DFT results

[HSE06 at r2SCAN's lattice] monoclinic HfO2 (space group P21/c, No. 14), Li_i-Si_Hf complex, charge -1, C1 symmetry, local vibrational mode: the only one, mainly a stretch of O-Si (remark: its lab check passed, but had no case like this; may lie within the host's longitudinal optical band): harmonic wavenumber = 849 cm-1
[rev-vdW-DF2] Si(001)-(2×1) surface terminated with hydrogen except at the reaction site, band of the antisymmetric Si-H stretch of SiH3 bonded to Si (2 modes per cell) at the reacting site after the step Si2H6(g) → Si2H5* + H* (at the two atoms of one dimer (bare Si and bare Si)), 2.4 nm² per periodic cell (remark: the product may have lower forms): harmonic wavenumber (intensity-weighted mean) = 2148 cm-1
[RPBE at r2SCAN's lattice] β-Si3N4 (space group P63/m, No. 176), H_i-C_Si complex, charge +1, C1 symmetry, local vibrational mode: the highest of 5, mainly a stretch of N-H: harmonic wavenumber = 3481 cm-1
[DFT (PBEsol)] amorphous SiO2 with 4.1 OH per nm², band of the C-H stretch of CH3 bonded to C (one mode per cell) at the reacting site before the step O-H* + O-Hf(NEtMe)3* → (O)2Hf(NEtMe)2* + HNEtMe (earlier: Hf(NEtMe)4 binds at O-H and loses NEtMe as HNEtMe), 1.5 nm² cell (remark: such values missed their lab check in r2SCAN+rVV10; one small patch, and a learned potential made the glass): harmonic wavenumber = 3006 cm-1
[RPBE at r2SCAN's lattice] beta-Ga2O3 (space group C2/m, No. 12), C_i defect, charge +2, C1 symmetry, local vibrational mode: the highest of 3, mainly a stretch of O-C (remark: its lab check passed, but had no case like this): harmonic wavenumber = 1459 cm-1
[r2SCAN+rVV10] otherwise clean GaN(10-10), band of the Ga-H stretch of GaH bonded to three N (one mode per cell) at the reacting site before the step H* + H* → H2(g) (at two bonded surface atoms (Ga-H and N-H)), 1.3 nm² per periodic cell: harmonic wavenumber = 1985 cm-1, anharmonic wavenumber (Morse estimate) = 1914 cm-1, harmonic wavenumber with D in place of H = 1413 cm-1
[HSE06 at r2SCAN's lattice] cubic In2O3, Si_In-N_O complex, charge 0, C1 symmetry, local vibrational mode: the 2nd highest of 7 found about its light atoms, mainly a stretch of O-Si (remark: its lab check passed, but had no case like this; the structure may be metastable in r2SCAN): harmonic wavenumber = 742 cm-1
[DFT (PBEsol)] H-terminated Ge(110) (apart from the reaction site), band of the Ge-Si stretch of SiH bonded to two Cl and Ge (one mode per cell) at the reacting site after the step SiH2Cl2(g) → SiHCl2* + H* (at two bonded surface atoms (bare Ge and bare Ge)), 1.4 nm² per periodic cell (remark: the product may have lower forms): harmonic wavenumber = 319 cm-1